DFT (PBEsol) run on orthorhombic Sn₈CuAu (C222) finished: average volume per atom = 24.0 A^3/atom